Computed values

| formula | symmetry | theory | average volume per atom [A^3/atom] |
|---|---|---|---|
| Bi2Mn2O7 | No. 12 | r2SCAN+U | 15.5 |
| Ca2MoO5 | C2 | r2SCAN | 15.0 |
| NaSrPO4 | No. 169 | r2SCAN | 13.9 |
| Ru5ZnSi4 | No. 166 | r2SCAN | 12.5 |